Simulation summary

Formula & Space group & System & Theory & Heat of formation [eV atom⁻¹] \\
\hline
CaAuSi & P-6m2, no. 187 & no spin & r²SCAN & -0.71 \\
TiNb₄GaSn₂ & I4/mcm, no. 140 & - & r²SCAN & -0.35 \\